DFT results

DFT (PBEsol) run on CaPt3ZnAl (P2/m) finished: incompressibility = 140 GPa
PET-OMAD-S (machine-learned potential) run on Ag2SiSe3 (Cmc21) finished: incompressibility = 49 GPa
rVV10 run on CuSbS4 (C2/c) finished: incompressibility = 21 GPa
DFT (PBEsol) run on Sc2SnSe4 (C2/m) finished: incompressibility = 48 GPa
DFT (PBEsol) run on La2VNiO6 (R-3) (remark: not the ground state) finished: incompressibility = 181 GPa
PET-MAD-S 1.6 (machine-learned potential) run on Mg2SrWO6 (C2/m) finished: incompressibility = 132 GPa
DFT (PBEsol) run on InGaAlP3 (Cm) finished: incompressibility = 79 GPa
hybrid DFT (HSE06) run on Ru2PtPd (P4/mmm) finished: incompressibility = 292 GPa